First-principles data

With LAK ΔSCF on r²SCAN geometries, we obtain for an In atom (neighbours O at 2.03, 2.09, 2.16, 2.20 and 2.29 Å; nearest metal Ga at 2.95 Å) in underdense amorphous InGaZnO4 of density 5.24 g/cm³ (defect-free quenched configuration #7) (remark: not checked against measurements; a learned potential made the glass) an In 3d binding energy relative to the average for indium in the defect-free film of 0.01 eV.